ordered WSe1.5S0.5, point defect As_S in a sheet, doped with 16.7% arsenic by LDA (remark: doubtful) => WF 5.13 eV
PdNiSi4(11-20) slab in R-3m, no. 166, 5.9 Å thick film by PBEsol => WF 5.04 eV
rutile-type osmium dioxide(001) slab, 9.6 Å thick film by PBEsol => WF 4.16 eV
indium bismuthide(100) slab in P4/nmm, no. 129, 12.4 Å thick film by AM05 => WF 3.93 eV
Ni2AuSn(001) slab in Cmcm, no. 63, 8.6 Å thick film by PBEsol => WF 4.83 eV
ScCu2N2Cl(11-20) slab in P-6m2, no. 187, 6.3 Å thick film by AM05 => WF 4.45 eV
VMoNi4(110) slab in C2/m, no. 12, 7.4 Å thick film by PBE => WF 4.58 eV
Si3CSn2 in Imm2, (010) surface, 5.9 Å film by PBEsol => WF 4.68 eV
TaAsBr, point defect Ge_As in a sheet, doped with 25% germanium by PBEsol (remark: doubtful) => WF 3.55 eV
silicon carbide(11-20) slab in R-3m, no. 166, 10.8 Å thick film by rev-vdW-DF2 => WF 5.10 eV; vs measured: SiC (hexagonal, P63mc): work function 4.4 eV (300 K)
ordered In0.5Ga0.5Se, point defect Hg_In in a sheet, substituted fraction x = 1/8 by r2SCAN (remark: doubtful) => WF 5.54 eV
HfCoNiSi2(100) slab in I-4m2, no. 119, 5.5 Å thick film by PBE => WF 4.33 eV
Mo6C5 in C2/m, (110) surface, 13.2 Å film by PBEsol => WF 4.03 eV
molybdenum diselenide, vanadium incorporated on the molybdenum sublattice in a sheet, doped with 14.3% vanadium by LDA => WF 5.47 eV
FeBC(10-10) slab in P63mc, no. 186, 9.4 Å thick film by LDA => WF 4.60 eV
TiPdSi2(100) slab in Pmn21, no. 31, 7.8 Å thick film by PBEsol => WF 4.48 eV
ZrTiSi2 in Pmn21, (100) surface, 7.5 Å film by PBE => WF 3.71 eV
TaVN2(100) slab in Imm2, no. 44, 4.3 Å thick film by PBE => WF 3.98 eV
Pb4SiGe in P4/mmm, (101) surface, 4.1 Å film by PW91 (remark: doubtful) => WF 3.86 eV
TiCoCuAl(110) slab in P4mm, no. 99, 7.9 Å thick film by PBEsol => WF 4.30 eV
TiWAl(001) slab in Fmm2, no. 42, 20.9 Å thick film by PBEsol => WF 4.53 eV
HfSnS2Se2 in P2/m, sheet, 3 layers by PBE+D3(BJ) => WF 5.92 eV
fcc lithium(001) slab, 12.9 Å thick film by r2SCAN => WF 3.19 eV; vs measured: Li (phase not stated): work function 2.9 eV (polycrystal, flagged as not well substantiated, field emission)
MgAl2Si2, (11-20)-oriented film, thickness ≈ 8 Å, indices referred to the ordered cell, Sn substituted for the outermost Al by PBE => WF 4.13 eV
PtPdSi2(100) slab in Pmn21, no. 31, 7.1 Å thick film by PBE => WF 4.81 eV
MgAg(10-10) slab in R-3m, no. 166, 5.2 Å thick film by PBEsol => WF 4.05 eV
WMo in C2/m, (100) surface, 4.4 Å film by r2SCAN => WF 4.51 eV
SrHg(110) slab in Pm-3m, no. 221, 14.2 Å thick film by RPBE => WF 1.03 eV
palladium(110) slab, 9.8 Å thick film by PBE => WF 4.90 eV; vs measured: work function 5.2 eV (single crystal, (110) face, photoemission)
NiSi2, (111) film, about 9 Å thick, with V for the outermost Si by BLYP => WF 3.55 eV
TiSnS2Se2 in C2/m, no. 12, two-dimensional (2D) nanosheet, 1 monolayer by PBE+D3(BJ) => WF 5.84 eV
aluminum phosphide, (110)-oriented film, roughly 12 Å in thickness, outermost P sites occupied by Sb by PBE (remark: doubtful) => WF 4.34 eV